DFT results

Ca2 O6 Ta1 W1 (No. 14) | r2SCAN+U | magnetic moment 0.0 μB per atom
Sr2Ca2Ag15 (R-3m) | DFT-r2SCAN | ρ × λ (worst axis) 17.1 ×10⁻¹⁶ Ω m²
Ac1 Co3 F12 K2 (No. 148) | r2SCAN+U | g(E$_F$) 0.30 per eV per atom
Ca1 Cu1 Mg1 (No. 63) | DFT-r2SCAN | CIE L* 90 | CIE a* 0.00 | b* value 4 | C* 4